DFT results

compound, space group, theory, result
Ba₃SbAs, P2₁/c, r2SCAN+rVV10 shifted to the HSE06 gap, refractive index n (λ → ∞) 2.99; ε_inf 8.92; index of refraction n for 589 nm light 3.54; long-wavelength birefringence 0.162; 589 nm birefringence 0.209; direct absorption onset at α = 1 μm⁻¹ 1.31 eV
PaBiK₂O₆, Fm3̄m, r2SCAN shifted to the HSE06 gap, refractive index n (λ → ∞) 2.06; ε_inf 4.26; index of refraction n for 589 nm light 2.15; Abbe number V_d 15; direct absorption onset at α = 1 μm⁻¹ 3.52 eV; calculated absorption edge offset above E_g 0.40 eV
C₁₄H₁₄N₂O₅, P1̄, r2SCAN+rVV10 shifted to the HSE06 gap, refractive index n (λ → ∞) 1.78; ε_inf 3.17; index of refraction n for 589 nm light 1.84; long-wavelength birefringence 0.476; 589 nm birefringence 0.555; Abbe number V_d 17
AgNa₄At₅, R3̄m, r2SCAN+rVV10 shifted to the HSE06 gap, refractive index n (λ → ∞) 2.11; ε_inf 4.43; index of refraction n for 589 nm light 2.21; long-wavelength birefringence 0.015; 589 nm birefringence 0.021; direct absorption onset at α = 1 μm⁻¹ 3.10 eV
Mg(BF4)2, C2/c, r2SCAN+rVV10 shifted to the HSE06 gap, refractive index n (λ → ∞) 1.33; ε_inf 1.77; index of refraction n for 589 nm light 1.33; long-wavelength birefringence 0.010; 589 nm birefringence 0.010; Abbe number V_d 160
NaCuC₂O₆, R3̄, r2SCAN shifted to the HSE06 gap, refractive index n (λ → ∞) 2.29; ε_inf 5.23; index of refraction n for 589 nm light 3.67; long-wavelength birefringence 0.641; 589 nm birefringence 1.798; direct absorption onset at α = 1 μm⁻¹ 2.16 eV
CsTbC₂O₆, C2/c, r2SCAN shifted to the HSE06 gap, refractive index n (λ → ∞) 1.67; ε_inf 2.79; index of refraction n for 589 nm light 1.69; long-wavelength birefringence 0.093; 589 nm birefringence 0.097; Abbe number V_d 60
YSeO₃Br, Pnma, r2SCAN shifted to the HSE06 gap, refractive index n (λ → ∞) 1.84; ε_inf 3.39; index of refraction n for 589 nm light 1.87; long-wavelength birefringence 0.091; 589 nm birefringence 0.099; Abbe number V_d 35
ordered VBr₂.₅Cl₀.₅, P1, r2SCAN+U+rVV10 shifted to the HSE06 gap, refractive index n (λ → ∞) 2.06; ε_inf 4.23; index of refraction n for 589 nm light 2.17; long-wavelength birefringence 0.191; 589 nm birefringence 0.258; direct absorption onset at α = 1 μm⁻¹ 2.71 eV
paracostibite cobalt antimony sulfide, -, r2SCAN shifted to the HSE06 gap, refractive index n (λ → ∞) 4.29; ε_inf 18.4; index of refraction n for 589 nm light 5.59; long-wavelength birefringence 0.360; 589 nm birefringence 0.632; direct absorption onset at α = 1 μm⁻¹ 1.24 eV
Tl3ZnBr5, I4/mcm, r2SCAN shifted to the HSE06 gap+SOC, refractive index n (λ → ∞) 2.21; ε_inf 4.89; index of refraction n for 589 nm light 2.33; long-wavelength birefringence 0.048; 589 nm birefringence 0.066; Abbe number V_d 13
SmYS2Cl2, Pmm2, r2SCAN+rVV10 shifted to the HSE06 gap, refractive index n (λ → ∞) 2.10; ε_inf 4.39; index of refraction n for 589 nm light 2.18; long-wavelength birefringence 0.175; 589 nm birefringence 0.221; Abbe number V_d 18
CrTl₂F₅, P4/mmm, r2SCAN+U shifted to the HSE06 gap, refractive index n (λ → ∞) 1.68; ε_inf 2.82; index of refraction n for 589 nm light 1.70; long-wavelength birefringence 0.006; 589 nm birefringence 0.008; Abbe number V_d 42
Al₂CS, P4̄m2, r2SCAN shifted to the HSE06 gap, refractive index n (λ → ∞) 2.45; ε_inf 6.01; index of refraction n for 589 nm light 2.57; long-wavelength birefringence 0.051; 589 nm birefringence 0.044; direct absorption onset at α = 1 μm⁻¹ 2.81 eV
TiCsON, Pca2₁, r2SCAN shifted to the HSE06 gap, refractive index n (λ → ∞) 2.08; ε_inf 4.32; index of refraction n for 589 nm light 2.15; long-wavelength birefringence 0.034; 589 nm birefringence 0.053; Abbe number V_d 20
ScKCl₂F₂, P4/mmm, r2SCAN shifted to the HSE06 gap, refractive index n (λ → ∞) 1.58; ε_inf 2.50; index of refraction n for 589 nm light 1.60; long-wavelength birefringence 0.115; 589 nm birefringence 0.128; Abbe number V_d 46
Cd₂Na₂RbF₇, I4/mmm, r2SCAN shifted to the HSE06 gap, refractive index n (λ → ∞) 1.45; ε_inf 2.11; index of refraction n for 589 nm light 1.46; long-wavelength birefringence 0.001; 589 nm birefringence 0.001; Abbe number V_d 73
Dy₂OSeF₂, P6₃/m, r2SCAN shifted to the HSE06 gap, refractive index n (λ → ∞) 2.12; ε_inf 4.50; index of refraction n for 589 nm light 2.19; long-wavelength birefringence 0.105; 589 nm birefringence 0.127; Abbe number V_d 23
C₁₃H₁₂CuN₂O₈, P1̄, r2SCAN+rVV10 shifted to the HSE06 gap, refractive index n (λ → ∞) 1.72; ε_inf 2.94; index of refraction n for 589 nm light 1.75; long-wavelength birefringence 0.386; 589 nm birefringence 0.419; Abbe number V_d 31
SrSnSe2, P21/c, r2SCAN+rVV10 shifted to the HSE06 gap, refractive index n (λ → ∞) 3.01; ε_inf 9.08; index of refraction n for 589 nm light 3.82; long-wavelength birefringence 0.135; 589 nm birefringence 0.598; direct absorption onset at α = 1 μm⁻¹ 1.58 eV
Tl₃KCl₄, Cmmm, r2SCAN+rVV10 shifted to the HSE06 gap, refractive index n (λ → ∞) 1.96; ε_inf 3.85; index of refraction n for 589 nm light 2.04; long-wavelength birefringence 0.005; 589 nm birefringence 0.005; Abbe number V_d 17
ReH₂Cl₆, C2/c, r2SCAN+rVV10 shifted to the HSE06 gap, refractive index n (λ → ∞) 1.90; ε_inf 3.63; index of refraction n for 589 nm light 1.98; long-wavelength birefringence 0.119; 589 nm birefringence 0.150; direct absorption onset at α = 1 μm⁻¹ 2.62 eV
TiTlCsO₃, Cmcm, r2SCAN shifted to the HSE06 gap, refractive index n (λ → ∞) 2.00; ε_inf 4.01; index of refraction n for 589 nm light 2.06; long-wavelength birefringence 0.034; 589 nm birefringence 0.036; Abbe number V_d 24
Np₂PaK₃O₉, P3̄m1, r2SCAN shifted to the HSE06 gap, refractive index n (λ → ∞) 2.02; ε_inf 4.09; index of refraction n for 589 nm light 2.08; long-wavelength birefringence 0.018; 589 nm birefringence 0.023; Abbe number V_d 21
HfY₂Rb₂S₆, C2/m, r2SCAN+rVV10 shifted to the HSE06 gap, refractive index n (λ → ∞) 2.19; ε_inf 4.80; index of refraction n for 589 nm light 2.31; long-wavelength birefringence 0.139; 589 nm birefringence 0.182; Abbe number V_d 13
Sn₃PbCs₄Cl₁₂, Im3̄m, r2SCAN shifted to the HSE06 gap+SOC, refractive index n (λ → ∞) 2.20; ε_inf 4.85; index of refraction n for 589 nm light 2.31; direct absorption onset at α = 1 μm⁻¹ 0.96 eV; calculated absorption edge offset above E_g 0.12 eV; direct absorption onset at α = 10 μm⁻¹ 2.26 eV
Hf₂CrNaF₁₁, P1̄, r2SCAN+U shifted to the HSE06 gap, refractive index n (λ → ∞) 1.46; ε_inf 2.14; index of refraction n for 589 nm light 1.47; long-wavelength birefringence 0.024; 589 nm birefringence 0.026; Abbe number V_d 81
MnMgP₂O₇, C2, r2SCAN+U shifted to the HSE06 gap, refractive index n (λ → ∞) 1.66; ε_inf 2.74; index of refraction n for 589 nm light 1.67; long-wavelength birefringence 0.018; 589 nm birefringence 0.018; Abbe number V_d 75
niobium oxytrifluoride, P4̄2₁m, r2SCAN+rVV10 shifted to the HSE06 gap, refractive index n (λ → ∞) 1.80; ε_inf 3.25; index of refraction n for 589 nm light 1.84; long-wavelength birefringence 0.344; 589 nm birefringence 0.385; Abbe number V_d 32
TiBa₂Se₄, Pnma, r2SCAN+rVV10 shifted to the HSE06 gap, refractive index n (λ → ∞) 2.51; ε_inf 6.32; index of refraction n for 589 nm light 2.81; long-wavelength birefringence 0.072; 589 nm birefringence 0.131; direct absorption onset at α = 1 μm⁻¹ 2.59 eV
AuCuS₄, P2/c, r2SCAN shifted to the HSE06 gap, refractive index n (λ → ∞) 3.92; ε_inf 15.4; index of refraction n for 589 nm light 3.08; long-wavelength birefringence 1.052; 589 nm birefringence 0.935; direct absorption onset at α = 1 μm⁻¹ 1.12 eV
IrCdSr₃O₆, R3̄c, r2SCAN shifted to the HSE06 gap, refractive index n (λ → ∞) 2.46; ε_inf 6.08; long-wavelength birefringence 0.565; 589 nm birefringence 1.331; direct absorption onset at α = 1 μm⁻¹ 1.45 eV; calculated absorption edge offset above E_g 0.17 eV